Within ωB97M-V//ωB97X-D3(BJ), the complex formed by MoCl5 and SiH3OSiOSiH3 before they react in the gas phase to yield Mo(SiCl(OSiH3)2)Cl4 (doublet; second reactant: a molecular model of a twofold Si, which is a silylene; surface modeled: silica) (remark: not checked against measurements) is found to have a ΔH(298 K) relative to separated reactants of -59.0 kJ mol⁻¹.